{"formula": "the first intermediate in the aqueous cleavage of the Si-N bond of Si(NH2)(OH)2-N(SiH3)2 (a cluster model of silicon nitride) by two HF", "case": "3 further explicit waters, etchant at 1 mol/L, its parts already together, associative path; at this point: adduct", "xc": "ωB97M-V/SMD//B3LYP-D4", "Wiberg bond order (WBO) of the silicon–nitrogen bond to the leaving group": 0.71, "q_IAO(central Si) [e]": 1.85, "IAO charge q(N) of the leaving atom [e]": -1.34, "Si–F Wiberg index for the newly created bond": 0.49}
{"formula": "the fourth intermediate in the aqueous cleavage of the Si-N bond of Si(OSiH3)(NH2)2-NHSiH3 (a cluster model of silicon oxynitride) by water (helped by NH3)", "case": "3 further explicit waters, etchant at 1 mol/L, associative path; at this point: adduct", "xc": "ωB97M-V/SMD//B3LYP-D4", "Wiberg bond order (WBO) of the silicon–nitrogen bond to the leaving group": 0.43, "q_IAO(central Si) [e]": 1.77, "IAO charge q(N) of the leaving atom [e]": -0.94}
{"formula": "the third intermediate in the aqueous cleavage of the Si-N bond of Si(NH2)F2-NHSiH3 (a cluster model of silicon nitride) by H2PO4⁻", "case": "3 further explicit waters, etchant at 1 mol/L, associative path; at this point: adduct", "xc": "ωB97M-V/SMD//B3LYP-D4", "Wiberg bond order (WBO) of the silicon–nitrogen bond to the leaving group": 0.46, "q_IAO(central Si) [e]": 1.88, "IAO charge q(N) of the leaving atom [e]": -0.92}
{"formula": "the fourth transition state in the aqueous cleavage of the Si-N bond of Si(NH2)3-NHSi(OH)3 (a cluster model of silicon nitride) by HF with H3O⁺", "case": "3 further explicit waters, etchant at 1 mol/L, its parts already together, associative path; at this point: 2 H transfers", "xc": "ωB97M-V/SMD//B3LYP-D4", "Wiberg bond order (WBO) of the silicon–nitrogen bond to the leaving group": 0.68, "q_IAO(central Si) [e]": 1.78, "IAO charge q(N) of the leaving atom [e]": -1.22}
{"formula": "first transition state in the aqueous cleavage of the Si-N bond of Si(OSiH3)3-NHSiH3 (a cluster model of silicon oxynitride) by F⁻ with NH4⁺", "case": "3 further explicit waters, etchant at 1 mol/L, its parts already together, associative path; at this point: Si-F forms", "xc": "ωB97M-V/SMD//B3LYP-D4", "Wiberg bond order (WBO) of the silicon–nitrogen bond to the leaving group": 0.76, "q_IAO(central Si) [e]": 1.85, "IAO charge q(N) of the leaving atom [e]": -1.17, "Wiberg bond order (WBO) of the forming silicon–fluorine bond": 0.16}
{"formula": "the intermediate in the aqueous cleavage of the Si-N bond of Si(OH)3-NHSi(NH2)3 (a cluster model of silicon nitride) by H3PO4", "case": "3 further explicit waters, etchant at 1 mol/L, associative path; at this point: adduct", "xc": "ωB97M-V/SMD//B3LYP-D4", "Wiberg bond order (WBO) of the silicon–nitrogen bond to the leaving group": 0.34, "q_IAO(central Si) [e]": 1.85, "IAO charge q(N) of the leaving atom [e]": -0.96}
{"formula": "seventh transition state in the aqueous cleavage of the Si-N bond of Si(NH2)3-N(SiH3)2 (a cluster model of silicon nitride) by water (helped by H3PO4)", "case": "3 further explicit waters, etchant at 1 mol/L, associative path; at this point: Si-N breaks", "xc": "ωB97M-V/SMD//B3LYP-D4", "Wiberg bond order (WBO) of the silicon–nitrogen bond to the leaving group": 0.14, "q_IAO(central Si) [e]": 1.78, "IAO charge q(N) of the leaving atom [e]": -1.16}